r²SCAN+rVV10 predicts that monoclinic Y2SiO5(20-1)/monoclinic Nb2O5(001) has an ideal work of separation (W_sep) of 1.71 J m-2, a d_min (film–substrate) of 1.95 angstrom and an interfacial dipole shift of -1.47 eV. r²SCAN+rVV10 with HSE06 band edges gives orthorhombic Mo2C(010) on rhombohedral InGaZnO4(11-20) (remark: this method failed a lab check: a barrier's change between two metals on one substrate) an Ec − EF at the interface of -0.186 eV and an EF − Ev at the interface of 3.17 eV. HSE06 with r²SCAN's spin-orbit shift predicts that monolayer AlOCl stacked on monolayer Mo0.75W0.25Se2 has a theoretical energy gap of Mo0.75W0.25Se2 of 1.78 eV and a theoretical energy gap of AlOCl of 7.51 eV. r²SCAN+rVV10 with HSE06 band edges gives F-43m BN(110) on R-3m Bi2Se3(0001) a hole barrier from BN into Bi2Se3 of -1.95 eV and an electron barrier from Bi2Se3 into BN of 3.62 eV. r²SCAN+rVV10 predicts that TiSi2(001) [Cmcm]/delafossite PtCoO2(01-12) has an ideal work of separation (W_sep) of 2.68 J m-2, a d_min (film–substrate) of 1.73 angstrom and a work function difference (TiSi2 minus PtCoO2) of -0.542 eV. r²SCAN+rVV10 with HSE06 band edges predicts that Pm-3m BaZrO3(110) on Fm-3m HfO2(110), fit 3 has a hole barrier from BaZrO3 into HfO2 of -0.487 eV and an electron barrier from HfO2 into BaZrO3 of -1.24 eV. r²SCAN+rVV10 with HSE06 band edges gives tetragonal Y2Ge2O7(100) on hexagonal MoTe2(0001) a hole barrier from Y2Ge2O7 into MoTe2 of -3.81 eV and an electron barrier from MoTe2 into Y2Ge2O7 of 0.816 eV. r²SCAN+rVV10 with HSE06 band edges predicts that cubic TiN(100) on cubic BaZrO3(100) (remark: this method failed a lab check: a barrier's change between two metals on one substrate) has an Ec − EF at the interface of 0.412 eV and an EF − Ev at the interface of 4.27 eV. DFT-r2SCAN gives Fe3Co7(510) in C2/m a WF of 4.85 eV. r²SCAN+rVV10 with HSE06 band edges predicts that cubic ZnSe(110) on orthorhombic Sr3GeO(100) has a hole barrier from ZnSe into Sr3GeO of -1.91 eV and an electron barrier from Sr3GeO into ZnSe of -0.226 eV. r²SCAN+rVV10 predicts that tetragonal Sn(101)/hexagonal Hf2S(0001) has an ideal work of separation (W_sep) of 3.16 J m-2, a d_min (film–substrate) of 3.02 angstrom and a work function difference (Sn minus Hf2S) of -0.418 eV. r²SCAN+rVV10 with HSE06 band edges predicts that scheelite-type HfGeO4(001) on trigonal Pr2O2Se(0001) (remark: 4f levels left out) has a hole barrier from HfGeO4 into Pr2O2Se of -3.34 eV and an electron barrier from Pr2O2Se into HfGeO4 of -0.102 eV.